Ni5InP [#123] by DFT-PBEsol → resistivity at 300 K 11.5 μΩ cm
CaLa3H8 [#221] by DFT-PBEsol → resistivity at 300 K 25.8 μΩ cm
ThSe [#221] by DFT (r2SCAN) → resistivity at 300 K 5.8 μΩ cm
MgZrIr2 [#225] by DFT (r2SCAN) → resistivity at 300 K 7.2 μΩ cm
La2GeSiTe [R3m] by DFT-PBEsol → resistivity at 300 K 46.9 μΩ cm
SrZn2Si2 [#139] by DFT (r2SCAN) → resistivity at 300 K 23.8 μΩ cm
SrPdSb [#187] by DFT (r2SCAN) → resistivity at 300 K 21.2 μΩ cm
CsCu4S3 [P4/mmm] by DFT (r2SCAN) → resistivity at 300 K 100.5 μΩ cm